LDA predicts that ordered Mg0.5Zn0.5O (No. 65) has a computed bandgap of 2.1 eV. Measurements on Mg0.5Zn0.5O (alloy) find a band gap of 4.5 eV (film, metastable solid solution). SCAN gives the point defect N_O (site 2 of 4) in SnHf2Ba3O9 (No. 123) (11.1% N doping) a net magnetic moment of the simulation cell (spin only) of 1 Bohr magnetons and a largest atomic spin magnetic moment of 0.605 Bohr magnetons.